Computed values

Within DFT-r2SCAN, a neutral vacancy on the Pd sublattice in Be12Pd (I4/mmm, no. 139) (52-atom cell) is found to have a N(E) within ~0.4 eV of EF of 0.171 states/eV per atom.
4H-NbSe2 (P-6m2) was studied in HSE06+D3(BJ), where its N(E) within ~0.4 eV of EF equals 0.605 states/eV per atom.
An In atom occupying a Ge lattice site (site 7 of 10) in Ge5SiC (Imm2, no. 44) (5% In) was studied in DFT-r2SCAN, where its N(E) within ~0.4 eV of EF equals 0.113 states/eV per atom.
Mo3VS6Se2 (Cm) was studied in r2SCAN+rVV10, where its N(E) within ~0.4 eV of EF equals 0.315 states/eV per atom.
A Bi atom occupying a Si lattice site (next to 4 Si and 4 Zr) in ZrSi2 (zirconium disilicide) (C2/c, no. 15) (1 in 20) was studied in DFT-r2SCAN, where its N(E) within ~0.4 eV of EF equals 0.309 states/eV per atom.
A neutral Ir-on-Ti antisite defect in Ti2Ir (I4/mmm, no. 139) (27-atom cell) was studied in DFT-PBEsol, where its N(E) within ~0.4 eV of EF equals 0.639 states/eV per atom.
Within DFT-HSE06, Ag substituting for Zn in Y2Co2Zn (P4/mbm) (1 in 6) is found to have a N(E) within ~0.4 eV of EF of 0.533 states/eV per atom.
MnGaGe (I4/mmm) was studied in DFT-PBEsol, where its N(E) within ~0.4 eV of EF equals 0.572 states/eV per atom, its spin polarisation in the vicinity of the Fermi level equals -42.21 % and its largest single-site spin moment (m_max) equals 1.731 μ_B. Measurements on MnGaGe (Cu2Sb type, P4/nmm) find an ordered moment of 1.66 μB (for Mn, M(I) site).
Within optB88-vdW, an I atom occupying a Te lattice site in Cr5Te4Se4 (C2/m, no. 12) (1 in 8) is found to have a N(E) within ~0.4 eV of EF of 0.347 states/eV per atom, a spin polarisation in the vicinity of the Fermi level of 79.80 %, a total magnetic moment per cell of 29.1 μ_B and a largest single-site spin moment (m_max) of 3.223 μ_B.
A Cr atom occupying a Hf lattice site in hexagonal hafnium diboride (25% Cr) was studied in AM05, where its N(E) within ~0.4 eV of EF equals 0.324 states/eV per atom.
Ga7AlN5P3 (P3m1, no. 156) was studied in DFT-PBEsol, where its N(E) within ~0.4 eV of EF equals 0.054 states/eV per atom.
A Pb atom occupying a Ga lattice site (site 2 of 3) in Ba2Pt3PdGa4 (C222, no. 21) (1 in 12) was studied in DFT-HSE06, where its N(E) within ~0.4 eV of EF equals 0.421 states/eV per atom.